Calculated properties

Compound & Space group & Case & Functional & Remark & Result \\
\hline
Hg$_{2}$S$_{2}$SeTe$_{7}$Zn$_{8}$ & #5 & - & HSE06 hybrid DFT & - & median optical excitation energy 5.260 eV \\
TaMn5Al4 & P4/mmm & - & r2SCAN meta-GGA & doubtful: the cells may be in different spin or electronic states, so their differences needn't come from the stated change & electronic DOS in a window of about ±0.4 eV centered on the Fermi energy 0.602 states/eV per atom; spin polarisation in the vicinity of the Fermi level -41.65 % \\
CdKO$_{2}$Rb & #107 & (100) surface plane, d$_{slab}$ = 8.0 Å & HSE06 hybrid DFT & - & specific surface energy 0.28 J/m^2 \\
MgPd$_{9}$Zr$_{2}$ & #123 & neutral Zr vacancy, relative to the pure elements, supercell of 24 atoms & SevenNet-0 (machine-learned potential) & - & defect formation enthalpy ΔH$_{f}$ 3.74 eV \\
trilithium niobate & #217 & Ga-on-Nb substitution, 1 out of 4 & SevenNet-l3i5 (machine-learned potential) & - & energy of substitution 6.95 eV \\
AuCa$_{3}$Pt$_{2}$ & #65 & (100) surface plane, d$_{slab}$ = 9.8 Å & r2SCAN meta-GGA & - & electronic DOS in a window of about ±0.2 eV centered on the Fermi energy 0.307 states/eV per atom \\
Al$_{7}$Ni$_{2}$Ru$_{5}$ & #123 & - & PET-OMat-S (machine-learned potential) & - & incompressibility 181 GPa \\
Ba$_{3}$Sb$_{3}$Y & #15 & Rb-on-Ba substitution (4-fold site), 1 out of 12 & r2SCAN meta-GGA & - & energy of substitution 1.82 eV \\